Simulation summary

Co₂AgCu (R3m); PET-OMat-S (machine-learned potential); V/N 13 Å³ per atom